DFT-PBEsol run on α-cristobalite SiO2(101) with 4.9 single silanols per nm², band of the rock of CH3 bonded to N (mixed with the antisymmetric N-C stretch of CH3 bonded to N; bend of OH bonded to Si; the 3rd highest in wavenumber of 3 such; one mode per cell) at the reacting site before the step O-Mo(NMe2)3* → O-MoH(NMe2)2* + MeN=CH2 (earlier: Mo(NMe2)4 binds at O-H and loses NMe2 as HNMe2), 1.6 nm² cell (remark: not checked against measurements; rough, from few k-points) finished: in-plane infrared intensity Ix + Iy per cell = 5.0 km/mol